A V(S) center in stannite silver zinc tin sulfide was studied in DD-RSH-CAM (remark: further charges may be stable), where its (1+/0) thermodynamic transition level above the valence band edge equals 0.46 eV and its (1+/0) thermodynamic transition level below the conduction band edge equals 1.31 eV.
Within r2SCAN with HSE06 band edges, interstitial Bi in Bi7Ta3O18 (P1) (remark: further charges may be stable) is found to have a (3+/1+) thermodynamic transition level above the valence band edge of 2.51 eV and a (3+/1+) thermodynamic transition level below the conduction band edge of 1.15 eV.
Zn-vacancy-assisted migration of Zn-site Ti in zinc-blende ZnSe (F4̄3m, No. 216) (neutral) was studied in HSE, where its 3D migration barrier equals 1.22 eV and its max. E_TS over solute jumps equals 1.06 eV.
A neutral V(Al) center in sigma-phase Nb₂Al (under Al-rich growth conditions, 2a site at x = 0, y = 0, z = 0) was studied in r²SCAN, where its E_form equals 3.59 eV.